DFT results

Calculations on one H2 molecule in amorphous SiO2 (densified) (bottleneck of one cell, ring = 10 Si + 10 O, d(bottleneck center–nearest atom) = 1.84 Å in the unperturbed host, guest–host d_min = 2.16 Å for H···O) with rev-vdW-DF2 on r2SCAN+rVV10 geometries (remark: not checked against measurements; the glass is a bond-switching model) yield a permeation barrier (highest point on the lowest-barrier path through the glass, relative to the free gas) of 0.78 eV and an activation energy for diffusion, from the most stable site to the top of the easiest path through the glass of 0.85 eV.